Simulation summary

We ran DFT (PBEsol) on 3-atom W nucleus on a Pt(111) substrate (most stable configuration found, no reaction with the surface) (remark: the same calculation in r2SCAN+rVV10 missed its lab check) and found that its average adatom–adatom binding energy per atom of the cluster, isolated-adatom reference (positive = attractive) is 0.41 eV, its reaction energy for cluster(N) → cluster(N−1) + isolated adatom, all adsorbed is 1.31 eV, its energy per metal atom referenced to the bulk phase of the metal is 1.68 eV and its per-atom atomization energy of the supported cluster, to free atoms and the bare surface is 7.47 eV.
When Oᵢ in 4H-silicon carbide (4H polytype, charge +1, spin 1/2, about Cs symmetry, nucleus: C with 4 Si at 1.87 to 1.90 Å, 3.01 Å from the atom with the most spin, mean of 2 alike) is calculated with r2SCAN on HSE06 geometries, the integrated spin magnetization in the atom's Voronoi volume is 0.025 electrons.
When an O atom (bonded to 4 In; 3.37 Å from the defect) at an O vacancy holding one H (charge +1; as H on metal; the missing O was bonded to 4 In; nearest metals In at 2.2 Å, In at 2.2 Å, In at 2.4 Å, In at 2.6 Å and In at 3.6 Å) in amorphous In₂O₃ is calculated with r2SCAN meta-GGA (remark: not checked against measurements; a learned potential made the glass; includes a lasting rearrangement of the glass; without the cell's charged background, about 0.2 eV higher per unit of positive charge; with the core hole its sign may differ), the initial-state oxygen 1s core-electron binding energy minus its mean value in the film without defects is 0.31 eV and the ΔE_B(O 1s, initial state) with respect to the same site in the defect-free cell is 0.30 eV.
We ran PBEsol on r2SCAN+rVV10 geometries on rutile TiO₂ ((100) film clamped to the lattice of RhO2, space group Pnn2, the ideal rutile cell's axes) (remark: not checked against measurements) and found that its mean Born dynamical charge of titanium in the a direction is 6.46 e, its average Born effective charge of Ti along the b axis is 6.26 e, its mean Z*_cc(Ti) is 6.85 e, its mean Born dynamical charge of oxygen in the a direction is -3.23 e, its average Born effective charge of O along the b axis is -3.13 e and its mean Z*_cc(O) is -3.43 e.
We ran HSE06 hybrid DFT on C_Si–Cuᵢ in low quartz (silica) (charge 0, spin 1/2, about C2 symmetry, nucleus: Cu with 2 O at 1.78 Å and 1 C at 1.91 Å, part of the defect and with the most spin) (remark: transition-metal guests' couplings missed their lab check; much of the isotropic part may be the PAW potential's error; the orbital term is left out, and may be large) and found that its ⁶³Cu A-tensor eigenvalue with the smallest absolute value is 14.2 MHz, its intermediate-magnitude principal value of the ⁶³Cu hyperfine tensor is 47.2 MHz, its largest-magnitude principal ⁶³Cu HFCC is -710 MHz and its ⁶³Cu Fermi contact term due to core polarisation is -174 MHz.
When atomic F on the Si-terminated IrSi(011) surface (axes b < a < c, the most weakly bound atom of an adsorbed layer of 10.2 F atoms/nm² (8 per cell), with the others left on the surface, most stable site) is calculated with rev-vdW-DF2 (remark: metastable, as a structure with another adatom moved lies lower), the F height above the topmost atoms of the clean surface is 2.06 Å, the distance between F and the closest Si atom is 1.61 Å, the shortest distance from this fluorine atom to another fluorine atom of the layer is 2.46 Å and the partial charge on F from Bader analysis is -0.81 e.
When iPrOH adsorbed on Si0.5Ge0.5(100), with OH on each dimer's Si and H on its Ge, on alternate sides of the row (molecular adsorption, coverage 0.82 nm⁻²) is calculated with r2SCAN+rVV10 (remark: not checked against measurements; one random arrangement of the alloy), the E_ads (negative for stable adsorption) is -0.79 eV.
We ran PBEsol + Boltzmann transport on fcc Cu(322) with a flat, clean surface (primitive surface cell) (remark: the same calculation in r2SCAN missed its lab check) and found that its diffuse scattering fraction 1 - p (0 for specular scattering) is 0.362, its Δρ·d per surface, thick-film limit, averaged over current directions is 4.22 μΩ cm nm, its surface-scattering contribution to the resistivity–thickness product per surface, thick-film limit, current along [011̄] is 3.23 μΩ cm nm, its surface-scattering contribution to the resistivity–thickness product per surface, thick-film limit, current along [43̄3̄] is 5.20 μΩ cm nm, its unrelaxed 1 − p, with p the Fuchs specularity parameter (0 for specular reflection) is 0.367 and its Δρ·d per surface, thick-film limit, p = 0 is 11.64 μΩ cm nm.
We ran PBEsol on r2SCAN+rVV10 geometries on Si-substituted anatase TiO₂ (1 Si on Ti sites per 8 formula units) ((101) film at +2% biaxial strain, space group Cm, the ideal anatase cell's axes) (remark: this method missed its lab check) and found that its electronic dielectric constant along a is 6.51, its relative permittivity at optical frequencies for E ∥ b is 6.30 and its high-frequency dielectric constant along c is 6.06.
We ran transition-state theory on r2SCAN+rVV10 on one HCl molecule in hydrogenated amorphous silicon carbonitride (SiCN:H) with 39% H (modelled as Si36N22C28H54) (at one cell's bottleneck, centred 0.97 Å from the nearest atom of the undisturbed glass, closest contact H to H 1.86 Å) (remark: not checked against measurements; the glass is a bond-switching model; may hold only below about 10^4 Pa; for the intact gas, which may also react with the glass; the gas reacts beyond the saddle; one of the path's saddles is unconfirmed, so the barrier may be too low; the top is approximate, as no saddle converged; uncertain by an order of magnitude or more; a real film may be far more permeable) and found that its decadic logarithm of the gas permeability coefficient in mol·m⁻¹·s⁻¹·Pa⁻¹ for that cell at infinite dilution and 25 °C is -27.1.
When the gas-phase oxidative addition RhCp(CO) + CH3OH → RhH(CH3O)Cp(CO) is calculated with ωB97X-D3(BJ), the Hirshfeld charge of Rh in the first reactant is 0.22 e, the bond distance d(O–H) (reactant 2, reacting bond) is 0.96 Å, the Mayer bond order of the reacting O-H bond in the second reactant is 0.98 and the q(O) (Hirshfeld, second reactant) is -0.26 e.
We ran r2SCAN+rVV10 on Ca-substituted wurtzite ZnO (8.33% cation-site substitution) ((0001) film, +2% biaxial strain, one Zn₄₄Ca₄O₄₈ SQS) (remark: not checked against measurements) and found that its static dielectric tensor component ε_11 = ε_22 at constant strain (3 ∥ c) is 8.92 and its static dielectric tensor component ε_33 at fixed strain is 10.44.
When the model's 55 O atoms bonded to three Al in the amorphous Al2O3 in a stack of Al₂O₃ layer on the (0001) surface of GaN is calculated with PBEsol on HSE06 geometries (remark: atoms' shifts narrowly missed their lab check; one small model of the interface; the glass has partly ordered), the average initial-state binding-energy shift ΔE_B of the O 1s level from its mean in the interior of the amorphous Al₂O₃ is 0.11 eV, the minimum O 1s binding energy shift without final-state screening, measured from the average line inside the amorphous Al₂O₃ is -0.82 eV and the max initial-state ΔE_B(O 1s) relative to the average E_B inside the amorphous Al₂O₃ is 0.88 eV.
We ran optB88-vdW//rev-vdW-DF2 on CCC adsorbed on Si-terminated t-WSi₂(112) (remark: the same calculation in rev-vdW-DF2 missed its lab check; the surface itself rearranges) and found that its formation energy referenced to gas-phase CH₄ and H₂ is 5.19 eV.
We ran r2SCAN with semicore states on an O atom (bonded to 2 In and 1 Ga at 1.83 to 2.21 Å) in amorphous multicomponent oxide with In, Ga and Zn cations in a mole ratio of 1:1:2 (melt-quench model no. 6, without defects) (remark: such values missed their lab check; a learned potential made the glass) and found that its NQCC C_Q for ¹⁷O is 5.66 MHz.
We ran one-shot HSE06 on r2SCAN+rVV10 orbitals and geometries on a Pca2_1 ZrO₂ (011) slab in vacuum (8 cation layers) (slab at -3% equibiaxial strain, polar axis along [001], coverage of 1 OH⁻ (positive face) and 1 H⁺ (negative face) per 36 Å²) (remark: not checked against measurements; it may have no barrier to the lower form; rough, as the bare film leaves this phase; only metastable) and found that its reaction energy relative to the bare film per pair of charges added to the surfaces, with uptake of H₂O (negative if favorable) is -0.340 eV.
When an O atom (neighbours Ga at 1.83 Å (which has 4 O), Ga at 1.89 Å (4 O), In at 2.16 Å (6 O)) in amorphous InGaZnO4 (defect-free, quenched sample 5, 1 eV broadening, energy scale calibrated to ZnO's measured peak) is calculated with r2SCAN with half a core hole (remark: such values missed their lab check; a learned potential made the glass), the X-ray absorption onset E_onset at the O K edge (0.25 Mb criterion) is 532.31 eV, the O K-edge XAS centroid (528–548 eV) is 538.90 eV, the E_peak (O K-edge XAS, peak 1 of 4) is 533.7 eV, the O K-edge XAS peak position (peak 2 of 4) is 535.8 eV, the O K-edge photoabsorption peak location (no. 3 of 4) is 538.5 eV and the O K-edge XAS peak position (4th of 4 peaks) is 545.9 eV.
When an ordered monolayer of the thiol C18H38S (R-SH → RS* + ½ H2, R = octadecyl) on bare Rh(111) (4.02 molecules per nm², 1 per cell) is calculated with rev-vdW-DF2 (remark: this kind of calculation missed its lab check; such changes were mostly too negative), the work function shift ΔΦ on coating is -1.63 eV.
We ran ωB97M-V//r2SCAN+rVV10 on the reaction Al* + 3 F* + 2 Hhfac(g) → Al vacancy + AlF(hfac)2(g) + 2 HF(g) at a top Al atom (originally bonded to 5 F) on α-AlF₃(011̄2) at the pentacoordinated surface site (simulation cell with a 1.92 nm² cross-section parallel to the surface) (remark: r2SCAN+rVV10 missed its lab check on which materials etch) and found that its overall reaction energy per removed atom is 4.38 eV.
We ran r2SCAN + Boltzmann transport with a constant mean free path on InTi₂N MAX phase (r2SCAN-optimized geometry) (remark: not checked against measurements) and found that its [ρ(B) − ρ(0)]/ρ(0) (orbital, B ⊥ J, mean of three axes, Bλ = 100 T nm) is 1.5 %, its [ρ(B) − ρ(0)]/ρ(0) (orbital, B ⊥ J, mean of three axes, Bλ = 1000 T nm) is 42 %, its three-axis-averaged longitudinal orbital magnetoresistance at Bλ = 100 T·nm is 0.48 % and its three-axis-averaged longitudinal orbital magnetoresistance at Bλ = 1000 T·nm is 9.1 %.
When the aqueous cleavage of the Si-F bond of Si(OH)2F-F by water (3 further explicit waters, in pure water, associative path) is calculated with ωB97M-V/C-PCM//B3LYP-D4 (remark: this method missed its lab check), the G(product complex) − G(separated reactants) at 25 °C is 24.6 kJ mol⁻¹.
When Co on Ga's site in β-Ga2O3 in C2/m (charge +1, spin 1/2, on the Ga site with 6 O at a mean 2.00 Å, about Cs symmetry, nucleus: O with 1 Co at 1.87 Å and 2 Ga at 1.87 to 1.99 Å, 1.87 Å from the atom with the most spin, mean of 2 alike) is calculated with PBEsol on HSE06 geometries (remark: the sign means little, as η is near 1), the e²qQ/h for ¹⁷O is 5.91 MHz.
We ran HSE06 on r2SCAN geometries on an O atom (neighbours Ga at 1.86 Å (which has 3 O), Ga at 1.87 Å (4 O), Zn at 2.05 Å (4 O); 2.74 Å from the defect) at an O vacancy (charge +1; the missing O was bonded to 3 Ga; nearest metals Ga at 1.5 Å, Ga at 1.9 Å, Ga at 2.2 Å, Ga at 3.2 Å and Ga at 3.6 Å) in amorphous gallium zinc oxide with an atomic Ga:Zn ratio of 5:1 (remark: not checked against measurements; a learned potential made the glass; this form is never the stable one in HSE06) and found that its contact hyperfine parameter for O-17 is -65.0 MHz, its oxygen-17 principal hyperfine parameter A of smallest magnitude is -49.0 MHz, its intermediate-magnitude principal value of the ¹⁷O hyperfine tensor is -49.0 MHz and its largest-magnitude principal value of the ¹⁷O hyperfine tensor is -97.0 MHz.
When the initial uptake of MoOCl4 with no inhibitor on clean Ta(110) vs. amorphous SiO₂ with 4.1 OH/nm² (precursor gas at 10 Pa) is calculated with transition-state theory on rev-vdW-DF2//r2SCAN+rVV10 (no better than guessing on published processes) (remark: this method missed its lab check on sticking probabilities; first steps on ideal surfaces, not a film's selectivity; one patch of a glass that a learned potential made; the slab has a lower form; this approach missed its lab check on selectivity; uptake on Ta(110) may be too high), the log10 uptake rate on Ta(110) minus log10 uptake rate on SiO₂ at 250 °C is 2.3, the log10 uptake rate on Ta(110) minus log10 uptake rate on SiO₂ at 400 °C is 2.9 and the log10 uptake rate on Ta(110) minus log10 uptake rate on SiO₂ at 550 °C is 3.2.